DFT results

| crystal | case | functional | remark | a_iso for ⁶⁹Ga [MHz] | principal ⁶⁹Ga hyperfine coupling constant of smallest magnitude [MHz] | intermediate-magnitude ⁶⁹Ga A-tensor principal component [MHz] | principal value of A(⁶⁹Ga) with the largest magnitude [MHz] |
|---|---|---|---|---|---|---|---|
| amorphous indium-gallium oxide (1:1 In:Ga) | Ga atom (neighbours O at 1.84, 1.90 and 1.91 Å; nearest metal In at 3.06 Å; 2.83 Å from the defect) with the most spin in its sphere at an O vacancy holding one H (charge 0; as H on metal; the missing O was bonded to 1 In and 2 Ga; nearest metals Ga at 1.8 Å, In at 2.1 Å, Ga at 2.8 Å, In at 3.5 Å and Ga at 3.7 Å) | LAK on r2SCAN geometries | not checked against measurements; a learned potential made the glass; it may ionize in a larger cell; the isotropic part lacks core polarization; this form is never the stable one in HSE06 | 3784 | 3698 | 3701 | 3952 |
| amorphous Ga2O3 (a-Ga2O3) | Ga atom (neighbours O at 1.81, 1.84, 1.84 and 1.88 Å; nearest metal Ga at 3.10 Å; 4.6 Å from the defect) at an O vacancy holding one H (charge 0; as H on metal; the missing O was bonded to 3 Ga; nearest metals Ga at 1.7 Å, Ga at 2.5 Å, Ga at 2.7 Å, Ga at 3.2 Å and Ga at 3.7 Å) | HSE06 on r2SCAN geometries | not checked against measurements; a learned potential made the glass; this method's Ga and In couplings were 30 to 70% too small in two measured radicals; the isotropic part lacks core polarization; this form is never the stable one in HSE06 | 60.6 | 57.8 | 58.5 | 65.4 |
| amorphous In-Ga oxide (In:Ga = 1:5) | Ga atom (neighbours O at 1.90, 1.91, 1.97, 2.00 and 2.03 Å; H at 2.02 Å; nearest metal Ga at 2.81 Å; 1.86 Å from the defect) at an O vacancy holding one H (charge 0; as H on metal; the missing O was bonded to 3 Ga; nearest metals Ga at 1.9 Å, Ga at 1.9 Å, Ga at 2.5 Å, Ga at 3.3 Å and Ga at 3.5 Å) | DFT (r2SCAN) | not checked against measurements; a learned potential made the glass; this method's Ga and In couplings were 30 to 70% too small in two measured radicals; the isotropic part lacks core polarization; this form is never the stable one in HSE06 | 87.4 | 83.5 | 83.7 | 95.0 |
| a-InGaZnO4 (cooling rate 3 K/ps) | Ga atom (neighbours O at 1.84, 1.84 and 1.87 Å; H at 1.62 Å; nearest metal Ga at 3.01 Å; 1.62 Å from the defect) at an O vacancy holding one H (charge 0; as H on metal; the missing O was bonded to 1 In, 1 Ga and 2 Zn; nearest metals Ga at 2.0 Å, In at 2.1 Å, Zn at 2.1 Å, Ga at 2.9 Å and Zn at 3.3 Å) | LAK on r2SCAN geometries | not checked against measurements; a learned potential made the glass; the isotropic part lacks core polarization; this form is never the stable one in HSE06 | 141 | 134 | 135 | 154 |
| amorphous Ga-Zn oxide (Ga:Zn = 5:1) | Ga atom (neighbours O at 1.82, 1.86 and 1.88 Å; nearest metal Ga at 2.67 Å; 2.57 Å from the defect) with the most spin in its sphere at an O vacancy holding one H (charge 0; as H on metal; the missing O was bonded to 2 Ga and 1 Zn; nearest metals Ga at 1.8 Å, Zn at 2.0 Å, Ga at 2.2 Å, Ga at 2.6 Å and Ga at 2.8 Å) | DFT (r2SCAN) | not checked against measurements; a learned potential made the glass; it may ionize in a larger cell; this method's Ga and In couplings were 30 to 70% too small in two measured radicals; the isotropic part lacks core polarization; this form is never the stable one in HSE06 | 1777 | 1716 | 1718 | 1896 |
| amorphous Ga-Zn oxide (Ga:Zn = 2:1) | Ga atom (neighbours O at 1.80, 1.80 and 1.92 Å; nearest metal Ga at 2.80 Å; 1.65 Å from the defect) with the most spin in its sphere at an O vacancy with one H 3.6 Å away (charge 0; as H on metal; the missing O was bonded to 2 Ga and 1 Zn; the metals nearest to the vacant site are Ga at 1.6 Å, Ga at 1.8 Å, Zn at 2.1 Å, Ga at 3.2 Å and Ga at 3.3 Å) | LAK on r2SCAN geometries | not checked against measurements; a learned potential made the glass; the isotropic part lacks core polarization; this form is never the stable one in HSE06 | 1044 | 974 | 976 | 1181 |
| amorphous Ga-Zn oxide (Ga:Zn = 1:2) | Ga atom (neighbours O at 1.86, 1.88 and 1.95 Å; nearest metal Zn at 2.93 Å; 1.71 Å from the defect) with the most spin in its sphere at an O vacancy with one H 2.1 Å away (charge 0; as H on metal; the missing O was bonded to 1 Ga and 3 Zn; the metals nearest to the vacant site are Ga at 1.7 Å, Zn at 2.1 Å, Zn at 2.4 Å, Zn at 2.4 Å and Zn at 3.3 Å) | HSE06 on r2SCAN geometries | not checked against measurements; a learned potential made the glass; it may ionize in a larger cell; this method's Ga and In couplings were 30 to 70% too small in two measured radicals; the isotropic part lacks core polarization; this form is never the stable one in HSE06 | 2955 | 2890 | 2891 | 3083 |
| non-crystalline In–Ga–Zn oxide with [In]:[Ga]:[Zn] = 4:2:3 | Ga atom (neighbours O at 1.82 and 1.97 Å; H at 1.68 Å; nearest metal Zn at 2.76 Å; 1.68 Å from the defect) with the most spin in its sphere at an O vacancy holding one H (charge 0; as H on metal; the missing O was bonded to 1 In, 1 Ga and 1 Zn; nearest metals Ga at 2.1 Å, Zn at 2.2 Å, In at 2.5 Å, Zn at 3.0 Å and Zn at 3.5 Å) | DFT (r2SCAN) | not checked against measurements; a learned potential made the glass; it may ionize in a larger cell; this method's Ga and In couplings were 30 to 70% too small in two measured radicals; the isotropic part lacks core polarization; this form is never the stable one in HSE06 | 2721 | 2646 | 2649 | 2869 |
| amorphous In-Ga-Zn oxide (In:Ga:Zn = 3:2:1) | Ga atom (neighbours O at 1.82, 1.86 and 2.00 Å; nearest metal Zn at 2.55 Å; 1.9 Å from the defect) with the most spin in its sphere at an O vacancy holding one H (charge 0; as H on metal; the missing O was bonded to 1 In, 1 Ga and 2 Zn; nearest metals Zn at 1.9 Å, Ga at 1.9 Å, Zn at 2.4 Å, In at 2.4 Å and Ga at 2.6 Å) | HSE06 on r2SCAN geometries | not checked against measurements; a learned potential made the glass; this method's Ga and In couplings were 30 to 70% too small in two measured radicals; the isotropic part lacks core polarization; this form is never the stable one in HSE06 | 1954 | 1870 | 1874 | 2117 |
| non-crystalline In–Ga–Zn oxide with [In]:[Ga]:[Zn] = 1:3:6 | Ga atom (neighbours O at 1.83, 1.87, 1.88 and 1.93 Å; nearest metal Ga at 2.93 Å; 4.08 Å from the defect) at an O vacancy holding one H (charge 0; as H on metal; the missing O was bonded to 1 Ga and 3 Zn; nearest metals Zn at 1.8 Å, Zn at 2.0 Å, Ga at 2.2 Å, Zn at 2.5 Å and Zn at 3.2 Å) | LAK on r2SCAN geometries | not checked against measurements; a learned potential made the glass; the isotropic part lacks core polarization; this form is never the stable one in HSE06 | 143 | 133 | 134 | 162 |
| amorphous In-Ga-Zn oxide (In:Ga:Zn = 1:4:1) | Ga atom (neighbours O at 1.93, 1.99, 2.03 and 2.05 Å; H at 1.82 Å; nearest metal Ga at 2.97 Å; 1.67 Å from the defect) at an O vacancy holding one H (charge 0; as H on metal; the missing O was bonded to 2 Ga; nearest metals Ga at 1.7 Å, Ga at 2.1 Å, Ga at 2.7 Å, Zn at 2.8 Å and Zn at 3.1 Å) | LAK on r2SCAN geometries | not checked against measurements; a learned potential made the glass; it may ionize in a larger cell; the isotropic part lacks core polarization; this form is never the stable one in HSE06 | 817 | 777 | 784 | 891 |